* rhombohedral Hf₂Zr₂NbN₅ (R3m), neutral N monovacancy (VN) (next to 3 Hf and 3 Nb), calculated in a cell of 40 atoms: r2SCAN D(E) averaged from about 0.4 eV below to about 0.4 eV above EF 0.325 states/eV per atom
* TaTi3Si4 (Pmmm), neutral Ti-on-Ta antisite, 32-atom cell: PBEsol D(E) averaged from about 0.4 eV below to about 0.4 eV above EF 0.600 states/eV per atom
* trigonal ordered CuTe₀.₅Se₀.₅ (P3m1): PBE+D3(BJ) D(E) averaged from about 0.4 eV below to about 0.4 eV above EF 0.342 states/eV per atom
* BC8 Ge: r2SCAN D(E) averaged from about 0.4 eV below to about 0.4 eV above EF 0.148 states/eV per atom
* tetragonal Zr₂TiN₃ (I4/mmm): PBE D(E) averaged from about 0.4 eV below to about 0.4 eV above EF 0.397 states/eV per atom
* triclinic Si₆C₅Ge (P1), neutral antisite Ge on the C sublattice (GeC) (site 1 of 5), calculated in a cell of 24 atoms: PBE+D3(BJ) D(E) averaged from about 0.4 eV below to about 0.4 eV above EF 0.118 states/eV per atom
* Hf5Zr2N7 (R-3m), C substituting for N (site 4 of 4), 4.76% C: PBEsol D(E) averaged from about 0.4 eV below to about 0.4 eV above EF 0.297 states/eV per atom
* triclinic SnSi₂CGe₂ (P1), Bi at the Sn position (BiSn) (next to 2 C and 2 Ge), 1 of 6 replaced: PBEsol D(E) averaged from about 0.4 eV below to about 0.4 eV above EF 0.163 states/eV per atom
* NiCuAl5 (R3m), neutral Ni-on-Cu antisite, 28-atom cell: PBEsol D(E) averaged from about 0.4 eV below to about 0.4 eV above EF 0.402 states/eV per atom
* rhombohedral Ti₂Al₅ (R-3m), Si at the Al position (SiAl) (site 1 of 3), 5% Si doping: PBEsol D(E) averaged from about 0.4 eV below to about 0.4 eV above EF 0.648 states/eV per atom
* cubic PdSbSe (P2₁3): PBE D(E) averaged from about 0.4 eV below to about 0.4 eV above EF 0.418 states/eV per atom
* hexagonal Nb₂VN₃ (P-6m2): TPSS D(E) averaged from about 0.4 eV below to about 0.4 eV above EF 0.188 states/eV per atom
* Zr2Sn2S4Te3Se, sheet: PBE D(E) averaged from about 0.4 eV below to about 0.4 eV above EF 0.286 states/eV per atom
* trigonal Ti₂ZrS₃Se₃ (P3m1), As at the Se position (AsSe) (site 1 of 3), 8.33% As doping: rev-vdW-DF2 D(E) averaged from about 0.4 eV below to about 0.4 eV above EF 0.317 states/eV per atom
* In2Ga4P3Sb3 (Pmm2): PBE D(E) averaged from about 0.4 eV below to about 0.4 eV above EF 0.046 states/eV per atom
* tetragonal TiCoGa₅ (P4/mmm), neutral Ga self-interstitial (Gaᵢ), calculated in a cell of 28 atoms: PBE D(E) averaged from about 0.4 eV below to about 0.4 eV above EF 0.520 states/eV per atom